Computed values

Crystal & Space group & System & Functional & Remark & Electronic thermal conductivity κe in the paramagnetic state at 600 K from DMFT [W/(m K)] \\
\hline
Zr2VCo & Pnma, #62 & double counting: fixed, bands: r2scan, kelvin: 600 & r²SCAN+DMFT at 600 K with a fixed double counting & with mostly assumed scattering & 16.7 \\
CrRh3 & P63/mmc & double counting: fixed, bands: r2scan, kelvin: 600 & r²SCAN+DMFT at 600 K with a fixed double counting & with mostly assumed scattering & 46.7 \\
RuVO4 & Pc, #7 & double counting: fixed, bands: r2scan, kelvin: 600 & r²SCAN+DMFT at 600 K with a fixed double counting & with mostly assumed scattering & 4.0 \\
Ru2VO6 & P42/mnm, #136 & double counting: following, bands: r2scan, kelvin: 600 & r²SCAN+DMFT at 600 K & with mostly assumed scattering & 8.3 \\
pyrochlore La2Ir2O7 & - & double counting: following, bands: r2scan, kelvin: 600 & r²SCAN+DMFT at 600 K & with mostly assumed scattering & 2.9 \\
ThMnB4 & Pbam, #55 & double counting: fixed, bands: r2scan, kelvin: 600 & r²SCAN+DMFT at 600 K with a fixed double counting & with mostly assumed scattering & 9.7 \\
Cu2GaO4 & R-3m & double counting: following, bands: r2scan, kelvin: 600 & r²SCAN+DMFT at 600 K & with mostly assumed scattering & 8.8 \\
Fe2ZnGa5 & P42/m, #84 & double counting: fixed, bands: r2scan, kelvin: 600 & r²SCAN+DMFT at 600 K with a fixed double counting & with mostly assumed scattering & 4.2 \\
Fe4Al3Ge & P4/mmm, #123 & - & r²SCAN+DMFT at 600 K with a fixed double counting & with mostly assumed scattering & 40.5 \\
Y11Fe12C18 & I-43m, #217 & double counting: fixed, bands: r2scan, kelvin: 600 & r²SCAN+DMFT at 600 K with a fixed double counting & - & 6.1 \\
CoCu3 & P-6m2, #187 & double counting: fixed, bands: r2scan, kelvin: 600 & r²SCAN+DMFT at 600 K with a fixed double counting & with mostly assumed scattering & 46.9 \\
V2Co3Sn2 & I4/mmm, #139 & - & r²SCAN+DMFT at 600 K with a fixed double counting & with mostly assumed scattering & 16.7 \\
NiIrO4 & Cmmm, #65 & - & r²SCAN+DMFT at 600 K & with mostly assumed scattering & 6.6 \\
dicobalt boride & I4/mcm, #140 & double counting: fixed, bands: r2scan, kelvin: 600 & r²SCAN+DMFT at 600 K with a fixed double counting & with mostly assumed scattering & 28.7 \\
IrMo2O6 & P42/mnm, #136 & double counting: following, bands: r2scan, kelvin: 600 & r²SCAN+DMFT at 600 K & with mostly assumed scattering & 8.6 \\
ScCo2In & Fm-3m, #225 & double counting: fixed, bands: r2scan, kelvin: 600 & r²SCAN+DMFT at 600 K with a fixed double counting & with mostly assumed scattering & 16.9 \\
perovskite calcium iridate & - & double counting: following, bands: r2scan, kelvin: 600 & r²SCAN+DMFT at 600 K & with mostly assumed scattering & 6.0 \\
Mn4Al3Si5 & P2, #3 & double counting: fixed, bands: r2scan, kelvin: 600 & r²SCAN+DMFT at 600 K with a fixed double counting & with mostly assumed scattering & 3.0 \\
Sr2LaCu3O6 & Cmcm, #63 & double counting: fixed, bands: r2scan, kelvin: 600 & r²SCAN+DMFT at 600 K with a fixed double counting & with mostly assumed scattering & 4.3 \\
Co2TaSn & Fm-3m & double counting: fixed, bands: r2scan, kelvin: 600 & r²SCAN+DMFT at 600 K with a fixed double counting & with mostly assumed scattering & 13.6 \\
9R-barium ruthenium trioxide & - & double counting: fixed, bands: r2scan, kelvin: 600 & r²SCAN+DMFT at 600 K with a fixed double counting & with mostly assumed scattering & 3.3 \\
Cu3Rh4O8 & R-3m, #166 & double counting: following, bands: r2scan, kelvin: 600 & r²SCAN+DMFT at 600 K & with mostly assumed scattering & 1.5 \\